We ran DFT-PBEsol on monoclinic Li6H5F (C2/m) and found that its average electron effective mass is 0.50 m_e. When trigonal BaMg2SbBi (P3m1) is calculated with TM, the average electron effective mass is 0.32 m_e. When triclinic Sr2Si3GeO10 (P-1) is calculated with DFT-PBEsol, the average electron effective mass is 0.49 m_e. We ran r2SCAN+D3(BJ)-ATM on tetragonal Li2RbCsSe2 (P4mm) and found that its average electron effective mass is 0.29 m_e. We ran DFT-PBEsol on monoclinic SnHfZn2Mg2O8 (C2/m) and found that its average electron effective mass is 0.30 m_e. We ran DFT-r2SCAN on orthorhombic SnAgScS3 (Cmc2_1) and found that its average electron effective mass is 0.55 m_e. When Hf2Ru3Sn (P-3m1) is calculated with DFT-HSE06 (remark: doubtful), the average electron effective mass is 0.40 m_e. We ran DFT-PBEsol on InGaAlBAs4 (I-4) and found that its average electron effective mass is 0.10 m_e. We ran DFT-PBEsol on orthorhombic Ba2Se2S (Cmc2_1) and found that its average electron effective mass is 0.48 m_e. When FrPb2F5 (I4/mmm) is calculated with MS0, the average electron effective mass is 0.41 m_e. We ran DFT-r2SCAN on orthorhombic ordered Sn0.25Ge0.125Si0.625 (Cmm2) and found that its average electron effective mass is 0.32 m_e. We ran mBJ on rhombohedral Sb2S2Se (R-3m) and found that its average electron effective mass is 0.25 m_e. When monoclinic VScO4 (P2/c) is calculated with TASK (remark: doubtful), the average electron effective mass is 3.35 m_e. When tetragonal Al4PBiSb2 (P-4m2) is calculated with DFT (LDA), the average electron effective mass is 0.10 m_e. We ran rev-vdW-DF2 on rhombohedral HgMgLi2F6 (R3) and found that its average electron effective mass is 0.61 m_e. We ran DFT-HSE06 on Au2HgGeS2Te2 (C2) and found that its average electron effective mass is 0.31 m_e. We ran HISS on trigonal RhSrNaF6 (P312) (remark: doubtful) and found that its average electron effective mass is 4.18 m_e. When tetragonal InCd2AgS4 (I-42m) is calculated with TASK, the average electron effective mass is 0.21 m_e. When trigonal Mg2CaN2O8 (P-3) is calculated with DFT-PBEsol, the average electron effective mass is 0.56 m_e. When FrRb2Ag3P2 (R-3m) is calculated with DFT-PBEsol, the average electron effective mass is 0.29 m_e. We ran DFT (LDA) on trigonal Ir4S3OCl4 (P3m1) (remark: doubtful) and found that its average electron effective mass is 0.99 m_e. We ran DFT-r2SCAN on Y5ScWO12 (P1) (remark: doubtful) and found that its average electron effective mass is 4.08 m_e. When InSeO3F (P21/m) is calculated with DFT (LDA), the average electron effective mass is 0.63 m_e. We ran rVV10 on monoclinic Sn2CdI6 (C2/m) and found that its average electron effective mass is 0.34 m_e.